First-principles data

Within PBEsol, the band of the C-C stretch of CH bonded to two C and Hf (mixed with the bend of CH bonded to two C and Hf; 2 modes per cell) at the reacting site after the step O-H* + HfCp(NMe2)3 → O-Hf(C5H5)(NMe2)2* + HNMe2 on hydroxylated (101) face of α-cristobalite SiO<sub>2</sub> with 4.9 OH nm⁻² present as single silanols (1.6 nm² surface cell) (remark: not checked against measurements; the product may have lower forms; rough, from few k-points) is found to have an IR intensity per cell summed over both in-plane directions of 1.9 km/mol.